Simulation summary

According to r2SCAN on HSE06 geometries, the $\mathrm{Mn_{La}}$ defect in hexagonal lanthanum oxide (charge +1, spin 3/2, about Cs symmetry, nucleus: La with 7 O at 2.37 to 2.70 Å, 3.91 Å from the atom with the most spin, mean of 2 alike) (remark: hardly checked against measurements for such a metal; this charge is never the stable one; the isotropic part lacks core polarization) has a ¹³⁹La isotropic hyperfine coupling constant of 0.06 MHz and a lanthanum-139 axial hyperfine parameter b (with A∥ = a + 2b) of -0.23 MHz.